Computed values

When SrAgI2Br [C2] is calculated with DFT-r2SCAN, the hole effective mass m_h* harmonically averaged over directions is 1.824 m0.
When BaOCl [C2/m] is calculated with rVV10 (remark: doubtful), the hole effective mass m_h* harmonically averaged over directions is 5.285 m0.
When trigonal RaMgSbH [P3m1] is calculated with r2SCAN+SOC, the hole effective mass m_h* harmonically averaged over directions is 0.451 m0.
When trigonal CaMg₂Al₆C₆ [P-31m] is calculated with DFT-r2SCAN, the hole effective mass m_h* harmonically averaged over directions is 0.665 m0, the highest Γ-point phonon frequency of the simulation cell is 739.8 1/cm and the ΔH_mix relative to MgAl₂C₂ (P-3m1) and CaAl₂C₂ (P-3m1) is 20.75 meV atom⁻¹.
We ran DFT-PBEsol on cubic HfAuIn [F-43m] (remark: doubtful: two programs disagree under PBEsol) and found that its hole effective mass m_h* harmonically averaged over directions is 0.695 m0.
We ran DFT-r2SCAN on orthorhombic Sc₂AlN₃ [Pmmm] and found that its hole effective mass m_h* harmonically averaged over directions is 0.355 m0.
When monoclinic Au₃AlGa₂O₆ [C2/m] is calculated with DFT-r2SCAN (remark: doubtful), the hole effective mass m_h* harmonically averaged over directions is 0.403 m0.
When K2PdH6 [Fm-3m] is calculated with DFT-r2SCAN (remark: doubtful), the hole effective mass m_h* harmonically averaged over directions is 2.701 m0.
When trigonal Ca₂MgS₃ [P-3m1] is calculated with vdW-DF3-opt2, the hole effective mass m_h* harmonically averaged over directions is 0.517 m0, the Voigt–Reuss–Hill shear modulus is 42.97 GPa, the Hill-averaged Young's modulus is 105.9 GPa, the elastic stiffness constant C11 is 118.9 GPa and the elastic stiffness constant C12 is 37.87 GPa.
When Rb2AgInBr4 [P2/m] is calculated with DFT-PBEsol, the hole effective mass m_h* harmonically averaged over directions is 1.323 m0, the Voigt–Reuss–Hill shear modulus is 6.28 GPa, the Hill-averaged Young's modulus is 16.81 GPa, the isotropic Poisson ratio (VRH) is 0.338 and the isotropic aggregate V_P is 2.421 km/s.
When monoclinic MgSiP₂O₈ [C2/m] is calculated with r2SCAN+rVV10, the hole effective mass m_h* harmonically averaged over directions is 1.705 m0.
When tetragonal Zn₂GaPN₄ [I-4] is calculated with PBEsol+U, the hole effective mass m_h* harmonically averaged over directions is 1.074 m0.
When triclinic Na₄Sn₂Se₃STe₂ [P1] is calculated with DFT-PBEsol (remark: doubtful), the hole effective mass m_h* harmonically averaged over directions is 0.607 m0.
When triclinic ScZn₂SbS₅O [P1] is calculated with r2SCAN+rVV10 (remark: doubtful), the hole effective mass m_h* harmonically averaged over directions is 1.051 m0.
We ran DFT-r2SCAN on AlInSi2O7 [C2] (remark: doubtful) and found that its hole effective mass m_h* harmonically averaged over directions is 2.291 m0.
We ran vdW-DF-cx on rhombohedral TlCu₂InCl₆ [R-3] (remark: doubtful) and found that its hole effective mass m_h* harmonically averaged over directions is 5.398 m0.
When orthorhombic ZnCdCl₄ [P222₁] is calculated with OFR2 (remark: doubtful), the hole effective mass m_h* harmonically averaged over directions is 1.293 m0.
We ran r2SCAN+D3(BJ)-ATM on monoclinic Li₄Zn₄AsP₃ [Cm] and found that its hole effective mass m_h* harmonically averaged over directions is 0.249 m0 and its ΔH_mix relative to LiZnAs (P63mc) and LiZnP (P63mc) is 3.095 meV atom⁻¹.
We ran DFT-r2SCAN on rhombohedral In₃Ga₂B₂N₇ [R3m] (remark: doubtful: the gap is so narrow that the bands may be inverted) and found that its hole effective mass m_h* harmonically averaged over directions is 0.356 m0.
We ran DFT-PBEsol on tetragonal Ag₂CdO₄ [I4₁/a] (remark: doubtful) and found that its hole effective mass m_h* harmonically averaged over directions is 2.815 m0.
When SrPbSO6 [P312] is calculated with DFT-PBEsol (remark: doubtful), the hole effective mass m_h* harmonically averaged over directions is 4.329 m0.
We ran DFT-HSE06 on orthorhombic GaAlB₂Sb₄ [Pmm2] and found that its hole effective mass m_h* harmonically averaged over directions is 0.156 m0 and its ΔH_mix relative to GaAl₃Sb₄ (Pmm2) and GaB₃Sb₄ (Pmm2) is 111.5 meV atom⁻¹.
When monoclinic SrCa₂Cd₃O₆ [C2/m] is calculated with EV93 (remark: doubtful), the hole effective mass m_h* harmonically averaged over directions is 1.048 m0.
When orthorhombic Zr₄N₄At₃Br [Fmm2] is calculated with HSE06+D3(BJ) (remark: doubtful), the hole effective mass m_h* harmonically averaged over directions is 0.430 m0.
When orthorhombic K₂CuAuO₄ [Amm2] is calculated with PBEsol+U (remark: doubtful), the hole effective mass m_h* harmonically averaged over directions is 2.287 m0.
We ran DFT-PBEsol on KLaHf2O6 [P4/mmm] (remark: doubtful: two programs disagree under PBEsol) and found that its hole effective mass m_h* harmonically averaged over directions is 1.307 m0.
We ran optPBE-vdW on cubic Zn₆TiO₈ [Fm-3m] and found that its hole effective mass m_h* harmonically averaged over directions is 0.926 m0, its Voigt–Reuss–Hill shear modulus is 48.44 GPa, its Hill-averaged Young's modulus is 130.4 GPa, its elastic stiffness constant C11 is 183.9 GPa and its elastic stiffness constant C12 is 119.2 GPa.
We ran TASK on tetragonal InAlB₂N₄ [I-42m] (remark: doubtful) and found that its hole effective mass m_h* harmonically averaged over directions is 0.627 m0.
We ran DFT-r2SCAN on rhombohedral Rb₂I₂Br₃Cl [R3m] and found that its hole effective mass m_h* harmonically averaged over directions is 1.365 m0, its highest Γ-point phonon frequency of the simulation cell is 226.0 1/cm and its ΔH_mix relative to RbIBr₂ (R-3m) and RbICl₂ (R-3m) is 2.847 meV atom⁻¹.
We ran WC on monoclinic PbMg₃TeSSe₂ [Cm] and found that its hole effective mass m_h* harmonically averaged over directions is 0.651 m0.
We ran DFT (LDA) on trigonal SrZrP₂O₈ [P-3m1] and found that its hole effective mass m_h* harmonically averaged over directions is 2.229 m0, its Voigt–Reuss–Hill shear modulus is 46.20 GPa, its Hill-averaged Young's modulus is 117.7 GPa, its elastic stiffness constant C11 is 185.9 GPa and its elastic stiffness constant C12 is 88.04 GPa.
We ran GLLB-SC on monoclinic YHTeSe [Pm] and found that its hole effective mass m_h* harmonically averaged over directions is 0.432 m0.